Calculated properties

## gaseous AuF, name: gold monofluoride
ωB97M-V//ωB97X-D3(BJ) results
proportion of Au 5d character in the vertically ionised molecular orbital: 45 %
proportion of F 2p character in the vertically ionised molecular orbital: 29 %
proportion of Au 6s character in the vertically ionised molecular orbital: 24 %
r_rms (ionized orbital, vertical ionization): 1.4 Å